{"formula": "CH5SeSBr3", "sg": "P1", "xc": "r2SCAN+rVV10", "n(C 2p) per atom summed over filled states": 3.4, "n(H 1s) per atom summed over filled states": 0.6, "occupied H 1s band center relative to the valence band maximum [eV]": -6.18, "n(Se 4p) per atom summed over filled states": 3.8, "occupied Se 4p band center relative to the valence band maximum [eV]": -3.30, "n(S 3p) per atom summed over filled states": 3.9}
{"formula": "WFeB3", "sg": "Cmcm", "xc": "r2SCAN", "n(W 5d) per atom summed over filled states": 4.9, "DOS-weighted average of E − EF over occupied W 5d states [eV]": -5.05, "n(Fe 3d) per atom summed over filled states": 6.8, "DOS-weighted average of E − EF over occupied Fe 3d states [eV]": -2.78, "n(B 2p) per atom summed over filled states": 2.6, "DOS-weighted average of E − EF over occupied B 2p states [eV]": -6.71}
{"formula": "MgZnGe (magnesium zinc germanide)", "sg": "Pnma", "xc": "r2SCAN", "n(Zn 3d) per atom summed over filled states": 10, "DOS-weighted average of E − EF over occupied Zn 3d states [eV]": -8.12, "n(Ge 4s) per atom summed over filled states": 1.7, "DOS-weighted average of E − EF over occupied Ge 4s states [eV]": -9.14, "n(Ge 4p) per atom summed over filled states": 4.3, "DOS-weighted average of E − EF over occupied Ge 4p states [eV]": -3.27}
{"formula": "La5PtIn2 intermetallic", "sg": "Pbam", "xc": "r2SCAN", "n(La 5d) per atom summed over filled states": 2.1, "DOS-weighted average of E − EF over occupied La 5d states [eV]": -1.51, "n(La 4f) per atom summed over filled states": 0.1, "DOS-weighted average of E − EF over occupied La 4f states [eV]": -1.36, "n(Pt 5d) per atom summed over filled states": 8.8, "DOS-weighted average of E − EF over occupied Pt 5d states [eV]": -3.80}